Computed values

monoclinic Al2SrSiS6 [C2/c, No. 15] by r²SCAN+rVV10 → elastic constant (C11) 43.3 GPa, elastic constant (C12) 28.0 GPa, elastic constant (C13) 28.8 GPa, elastic constant (C22) 38.4 GPa, elastic constant (C23) 18.0 GPa, elastic constant (C33) 67.0 GPa
monoclinic UIn2PbCl8 [P2/m, No. 10] by r²SCAN+rVV10 → hole mass (at 8° from the normal to the bc plane) 1.8 m_e, hole mass (at 8° from c) 7.7 m_e, hole mass (along b) 8.8 m_e
trigonal NpCd2CsBr8 [P-3, No. 147] by r²SCAN+rVV10 → net magnetic moment 0.3 μB per atom
monoclinic SnCs2Br4Cl2 [C2/m, No. 12] by r²SCAN+rVV10 → field gradient Vzz (Cs) 2.69 ×10²¹ V/m², field gradient's asymmetry (Cs) 0.52, quadrupole coupling size (Cs) 0.223 MHz, highest NQR line (Cs) 0.046 MHz, field gradient Vzz (Sn) 0.43 ×10²¹ V/m², field gradient's asymmetry (Sn) 0.79
tetragonal SnNi3La2Ge4 [P-4m2, No. 115] by DFT (r2SCAN) → formation energy -0.6 eV per atom
Zr2Ag [P4/nmm] by DFT (r2SCAN) → interband ε2 (0.5 eV) 92, interband ε2 (0.75 eV) 45, interband ε2 (1 eV) 26, interband ε2 (1.25 eV) 24, interband ε2 (1.5 eV) 23, interband ε2 (2 eV) 18
monoclinic Sc6TeSe5 [C2/m, No. 12] by DFT (r2SCAN) → interband ε2 (3 eV) 2.5, interband ε2 (5 eV) 8.1
tetragonal RhZr3 [P4/mmm, No. 123] by DFT (r2SCAN) → wavelength (dip in reflectance) 410 nm, reflectance (dip in reflectance) 46 %
triclinic VCaF6 [P-1, No. 2] by r²SCAN+U → elastic constant (C44) 27.4 GPa, elastic constant (C55) 28.3 GPa, elastic constant (C66) 19.2 GPa, elastic constant (C14) -13.7 GPa, elastic constant (C15) -5.9 GPa, elastic constant (C16) -0.6 GPa
orthorhombic Ni2Mg3Gd2 [Cmmm, No. 65] by DFT (r2SCAN) → mean Bader charge (Gd) 1.24 e, mean Bader charge (Mg) 0.16 e, mean Bader charge (Ni) -1.49 e
monoclinic NbNpO4 [C2/c, No. 15] by r²SCAN+U → mean Bader charge (Np) 2.27 e, mean Bader charge (Nb) 2.77 e, mean Bader charge (O) -1.26 e
Dy3NTe3 [P21/c] by r²SCAN+rVV10 → distance to the next valence band 0.22 eV